MoP (P-6m2, No. 187), beryllium-on-phosphorus substitution (Be_{P}) | PBEsol on r2SCAN geometries (remark: not checked against measurements) | Be impurity formation energy, referenced to bulk Be and bulk P: 1.64 eV
one F atom replacing one O atom in amorphous Ga-Zn oxide (Ga:Zn atomic ratio 5:1), site-averaged, Fermi level at the conduction band minimum (n-type limit), ½F2 and ½O2 references | DD-PBE0 (remark: a learned potential made the glass; not checked against measurements) | ΔE_f (charge +1): 0.65 eV | ΔE_f (charge -1): -0.23 eV
gas-phase protolysis WH(CH3O)Cp2 + CH3OH → W(CH3O)2Cp2 + H2 | ωB97M-V//ωB97X-D3(BJ) | Eckart tunneling correction factor for the highest transition state at 100 °C: 4 | Eckart tunneling correction factor for the highest transition state at 200 °C: 2.1 | Eckart tunneling correction factor for the highest transition state at 300 °C: 1.6 | Eckart tunneling correction factor for the highest transition state at 400 °C: 1.4
clean AlN(10-10) surface, C atom (in C9H24HfN3; bonded to 3 H and C; one of 3 alike) of reacted Hf(NEtMe)4 (split into C9H24HfN3 (on Al and N) and C3H8N (on Al)), areal coverage of 0.59 per square nanometer | r2SCAN on r2SCAN+rVV10 geometries (remark: other products may be lower) | C Bader charge (ground state): -0.03 e | Bader charge on C in the core-hole state, including the charge of the hole: -1.14 e | ΔN_Bader of the adsorbate (core-hole state minus ground state, overestimates charge transfer): 0.16 | initial-state C 1s CLS range over like atoms (max − min): 0.62 eV
Cr at the coincidence-site interface formed by Mo(110) and 3C-SiC(111) with Si termination, solute coverage 1 atom per 0.84 nm², 6:5 coincidence cell, 19.5° rotation, SiC strained 2.3% and 0.2% | GGA-PBEsol (remark: the same calculation in r2SCAN missed its lab check; an idealized interface, with no sites tried inside the SiC) | change in Griffith work of interfacial separation per solute atom (Rice-Wang, negative if embrittling), solute on the molybdenum fracture surface: -0.02 eV
normal near-interfacial Ge-Ge bond (H added) in GeO2-on-Ge(001) model 2, at a depth of 0.0 Å in the Ge from interface 1 | HSE06 hybrid DFT (remark: one site in one model) | net spin magnetic moment in charge state 0: 1 Bohr magnetons | nearest-neighbour distance of the H atom (H–Ge), q = 0: 1.653 Å | IAO charge of the H atom, charge state 0: -0.11 e | Hirshfeld spin population of the most spin-polarized atom, Ge, charge state 0: 0.23 Bohr magnetons
HfZrO4 (Pc), La on Zr's site next to a vacancy of O, on the O site with 1 Hf + 2 Zr neighbours at a mean 2.11 Å, net spin 0 μB at charge -1 and 1 μB at charge -2 | r2SCAN meta-GGA (remark: one charge is never the lowest (negative U); the host also self-traps holes; such energies were too low in their lab check) | E_em for hole capture at q = -2 (vertical, if radiative): 3.61 eV
amorphous In-Ga-Zn oxide (In:Ga:Zn = 1:2:1), O atom (bonded to 1 In and 2 Ga; 3.56 Å from the defect) (the lower in coupling of 2 such) at an O vacancy holding two H (charge +2; as one H on metal and a hydroxyl; the missing O was bonded to 1 In, 1 Ga and 1 Zn; nearest metals Zn at 1.9 Å, Ga at 2.1 Å, In at 2.9 Å, Ga at 3.3 Å and Ga at 3.3 Å) | r2SCAN meta-GGA (remark: such values missed their lab check; a learned potential made the glass; the sign means little, as η is near 1) | nuclear quadrupole coupling constant C_Q of ¹⁷O: 3.74 MHz | EFG asymmetry parameter η: 0.98